Simulation summary

r2SCAN+D3(BJ)-ATM gives CaCdV2O7 in C2 a volume of 14 Å³ per atom. r2SCAN predicts that orthorhombic Al4InP4As in Imm2 has a volume of 22 Å³ per atom.